Simulation summary

Mn-doped InGaZnO4 (R3m, 11.1% of In sites substituted, 1.4×10²¹ cm⁻³), ordered uncharged dopants in a crystal with separate gallium and zinc layers, r2SCAN-optimized lattice of the undoped material, spin-orbit effects ignored by r2SCAN (remark: not checked against measurements) -> mean energy of the majority-spin Mn d level in the conduction band (above the valence band edge) 2.13 eV, bottom of the majority-spin Mn d level in the conduction band (above the valence band edge) 2.11 eV, top of the majority-spin Mn d level in the conduction band (above the valence band edge) 2.18 eV, filling of the majority-spin Mn d level in the conduction band 0.0 %, share on Mn of the majority-spin Mn d level in the conduction band 61 %